We ran DFT-r2SCAN on LaAl4Si3 [R-3m] and found that its density is 3.36 g/cm³, its cohesive energy is 4.24 eV/atom and its states at Fermi level is 0.41 per eV per atom.